Simulation summary

Task: estimate the vdW-DF2 result for Fe2Ni3Zn (space group P4/mmm).
Answer: density of states within about 0.4 eV of the Fermi energy 0.636 states/eV per atom, DOS spin polarization near EF -39.42 % and maximum spin magnetic moment on a single atom 2.596 μ_B

Task: estimate the GGA-PBE result for BaSrNb2O6 (space group P4/mmm) (+1% biaxial strain in the (100) plane).
Answer: density of states within about 0.2 eV of the Fermi energy 0.264 states/eV per atom and avg. in-plane stress (+ = tension) 3.632 GPa

Q: What does MACE-MPA-0 (machine-learned potential) give for O2SrTeZr (space group #123)?
A: The second-order elastic constant C44 is 12.15 GPa and the Poisson's ratio (Hill) is 0.324.

Q: What does MACE-MPA-0 (machine-learned potential) give for B2FePd (space group #119)?
A: The E_f is -0.08 eV per atom.